- SrBa3H6N2Se12 [P-6], S_Se (2-fold site), 1 in 12: DFT (PBE) substitution energy E_sub -0.2 eV
- cobalt antimony sulfide (CoSbS) [P213], v_S^0, 24-atom cell: PBE0 calculated width of the largest electronic gap close to EF 1.537 eV, calculated energy gap between occupied and unoccupied states 1.537 eV; vs lab value: CoSbS (Pbca): band gap = 0.69 eV (undoped, from high-temperature resistivity, Arrhenius fit of resistivity)
- tantalum pentoxide (Ta2O5) [Cmmm], (100)-oriented surface, 3.9 Å film: DFT (PBE) ⟨dNN⟩ 1.889 angstrom, slab thickness between the outermost nuclei 2.246 angstrom, minimum nearest-neighbour distance 1.821 angstrom
- (0001)-oriented α-quartz silica surface, 12.7 Å film: DFT (PBE) (remark: doubtful: it includes the strain energy of another functional's geometry) specific surface energy 2.3 J/m^2; vs lab value: SiO2 (quartz, P3121): mean surface energy = 0.78 J/m² (powder)
- NbTaLi2O6 [R3], v_Nb^0, 40-atom cell: DFT (r2SCAN) total magnetization of the cell 5 μB, maximum local spin moment 0.877 μB
- (101)-oriented C16 CuAl2 surface, 9.4 Å film: r2SCAN+D3(BJ) (remark: doubtful: it includes the strain energy of another functional's geometry) specific surface energy 1.5 J/m^2
- CuNi2Te4 [Fd-3m]: MACE-MPA-0 (machine-learned potential) Poisson's ratio (Voigt–Reuss–Hill average) 0.349, vL (polycrystal) 3.608 km/s, polycrystalline transverse sound velocity 1.738 km/s, θD from the mean sound velocity 204.9 K
- In2CS [R3m], (11-20) surface, 11.5 Å film: PET-OMat-S (machine-learned potential) specific surface energy 0.7 J/m^2
- Cd2PbSeTe2 [Cm]: DFT (r2SCAN) lattice constant a 16.51 angstrom, unit cell dimension b 4.559 angstrom, c-axis length 11.20 angstrom
- ZrHf2Se5Te, two-dimensional structure: DFT (PBE) (remark: doubtful) density of electronic states g(E) within roughly 0.4 eV on either side of the Fermi level 0.140 states/eV per atom
- Ga3As2Sb [P3m1]: DFT (PBEsol) lattice constant a 4.127 angstrom, c-axis length 10.11 angstrom, density ρ 5.352 g/cc, ⟨dNN⟩ 2.491 angstrom, minimum nearest-neighbour distance 2.459 angstrom
- CaAsTe3 [R-3], sheet, 2 layers: HSE06@PBE calculated electronic band gap 1.4 eV
- hafnium (Hf), slab cut parallel to the (10-10) plane, about 11 Å thick: DFT (PBE) density of electronic states g(E) within roughly 0.2 eV on either side of the Fermi level 1.327 states/eV per atom
- Al4GaAs5 [I-4]: PBE+D3(BJ) (remark: doubtful: it includes the strain energy of another functional's geometry) enthalpy of formation -0.4 eV/atom
- yttrium scandate (YScO3) [P-1], v_Y^0, 30-atom cell, from the pure elements: DFT (r2SCAN) E_f 13.0 eV
- Sn2Ti2S7Se [P3m1], v_Ti^0 (next to 6 S), 36-atom cell: PBE+D3(BJ) avg. 1NN radial relaxation around the defect (+ outward, − inward) -0.189 angstrom, largest displacement of a host atom 0.760 angstrom
- Bi2Sb2Se3Te3, two-dimensional structure: revTPSS (remark: doubtful) CBM depth below vacuum 5.0 eV
- TlNiFeS2 [I-4m2]: DFT-LDA (remark: not the ground state) density of electronic states g(E) within roughly 0.4 eV on either side of the Fermi level 0.688 states/eV per atom, spin polarization near the Fermi level 21.74 %, maximum local spin moment 1.624 μB
- NiPtGeSi [Pm]: optB88-vdW V/N 15 Å³/atom
- rutile-type tungsten dioxide: PW91 calculated electronic band gap 0.0 eV
- hafnium nitride (HfN) [P63/mmc], (10-10)-oriented surface, 10.8 Å film: BLYP work function Φ 3.6 eV; vs lab value: HfN (Fm-3m): work function = 3.7 eV
- In2SiGeO7 [Imma]: PBE+D3(BJ) hole conductivity effective mass (directional harmonic mean) 4.375 m_e
- TaTiSi4 [P21/m]: DFT (PBE) V/N 15 Å³/atom
- Al2GaAs2Sb [P3m1], Ga_Al^0 (next to 1 As and 3 Sb), 24-atom cell: hybrid DFT (HSE06) calculated width of the largest electronic gap close to EF 0.633 eV, calculated energy gap between occupied and unoccupied states 0.633 eV